First-principles data

* the transition state of the gas-phase ligand exchange Co(CH2CHCH2)(CO)3 + TiCl4 → CoCl(CO)3 + Ti(CH2CHCH2)Cl3, triplet path, step 1 of 2: ωB97X-D3(BJ) Ti-C distance (bond that the reaction forms) 3.53 Å, Ti-C Mayer bond order (bond that the reaction forms) 0.06